{"formula": "N on Si's site with added H near the interface of SiO2 on Si(001) (model 3)", "case": "7.3 Å into the Si from interface 1", "xc": "DFT-r2SCAN", "remark": "one site in one model; shallow levels aren't counted; the passivant doesn't stay bonded at the defect", "stable charge across the gap of Si [e]": 0.00}